formula	space group	system	method	calculated band gap [eV]
Ga<sub>2</sub>InScO<sub>6</sub>	R3	ordered R3 structure with 75% unlike-atom pairs	DFT-PBE	2.80